Calculated properties

gaseous VCl3(NHtBu)⁻, triplet, anion of: (tert-butylamido)trichlorovanadium by r2SCAN-D4//ωB97X-D3(BJ) (remark: the singlet is spin-contaminated, so the true gap is probably about twice this) => S–T gap E_singlet − E_triplet (without ZPVE) 0.61 eV
gaseous PdCp2, name: bis(cyclopentadienyl)palladium by r2SCAN-D4//ωB97X-D3(BJ) (remark: a ground state's spin is unsure) => S–T gap E_singlet − E_triplet (without ZPVE) 0.10 eV